First-principles data

[HSE06] Cu₂CeKF₈ [I422, no. 97]: computed E_gap = 1.9 eV
[r2SCAN+U] TaCrMn₂O₆ [R3, no. 146]: average Bader charge of Mn = 1.54 e, average Bader charge of Cr = 1.91 e, average Bader charge of Ta = 3.00 e, average Bader charge of O = -1.33 e